DFT results

We ran perturbation theory (r²SCAN) on Y4In4O11 (P1) and found that its electronic relative permittivity ε$_{el}$ provided to AMSET is 5.2.
When S4 Se1 Zn5 (I$\bar{4}$, no. 82) is calculated with r²SCANh, of the electrons alone, at long wavelengths, the birefringence Δn is 0.002 and the refractive index is 2.313.
When the (101) surface of Mn3Al2B2 (P2/m) is calculated with r2SCAN meta-GGA, the surface energy is 2.14 J/m2.
When B6 C3 Hf1 Th2 (P6/mmm, no. 191) is calculated with r2SCAN meta-GGA, the formation energy is -0.67 eV per atom.